DFT results

DD-RSH-CAM run on Si2CN4 (Aea2), B on N's site, on the 8b site with 1 C neighbours at a mean 1.21 Å finished: distance from the B atom to its nearest neighbour, C (charge -1) = 1.36 Å, displacement of the B atom from the lattice site (charge -1) = 0.15 Å, distance from the B atom to its nearest neighbour, C (charge -2) = 1.39 Å, displacement of the B atom from the lattice site (charge -2) = 0.63 Å
PBE0-D3(BJ) on r2SCAN+rVV10 geometries run on silicon-rich a-SiN:H ([H] = 13 at.%, cell composition Si₅₂N₅₆H₁₆), reaction Si-H + HF → Si-F + H2 of one molecule with one Si-H bond, at one 1.49 Å bond picked for a low transition state, with the attacked Si bonded to 1 H, 2 N and 1 Si, and the leaving H to 1 Si (remark: the same calculation in r2SCAN+rVV10 missed its lab check on reaction energies; the glass is a bond-switching model) finished: reaction energy (from the free gas and the empty glass, with the by-product removed to the gas, negative if favourable) = -1.31 eV